We ran TASK on r2SCAN geometries on CdTe (F-43m) with Al on 6.25% of the Cd sites (9.0×10²⁰ cm⁻³) (periodic array of neutral dopants, at the undoped r2SCAN+rVV10 lattice, no spin-orbit coupling) (remark: not checked against measurements) and found that its EF relative to the CB edge (undoped host, rigid bands, equal number of added electrons) is 1.025 eV and its DOS at the Fermi level in the rigid-band approximation (undoped host, same electron density) is 5.3e+21 per eV per cm³.
When α-Ga₂O₃:Zr (R-3c) with Zr_Ga on 3.12% of Ga sites, 1.3×10²¹ cm⁻³ (periodic charge-neutral doping, pristine r2SCAN lattice constants, SOC not included) is calculated with TASK on r2SCAN geometries (remark: not checked against measurements), the EF relative to the CB edge (undoped host, equal number of excess electrons, jellium countercharge) is 1.214 eV.
We ran LAK on r2SCAN geometries on In2O3 (Ia-3) with Zr on 1.56% of the In sites (4.8×10²⁰ cm⁻³) (periodic array of neutral dopants, site beside 6 O, at the undoped r2SCAN lattice, site symmetry 2, no spin-orbit coupling) (remark: not checked against measurements; another form is close in energy, and other methods may prefer it) and found that its Fermi level position with respect to the conduction band edge (EF − Ec) is 0.795 eV.
We ran TASK on r2SCAN geometries on the F-43m phase of BAs with S-for-As substitution at 6.25% of the As positions (doping level 2.3×10²¹ cm⁻³) (periodic charge-neutral doping, pristine r2SCAN lattice constants, SOC not included) (remark: not checked against measurements; the Fermi level is uncertain) and found that its Fermi level position with respect to the conduction band edge (EF − Ec) is 0.441 eV.